First-principles data

formula; space group; functional; D(E) averaged from about 0.2 eV below to about 0.2 eV above EF [states/eV per atom]
Ti4AlN2S; P-6m2; DFT-r2SCAN; 0.487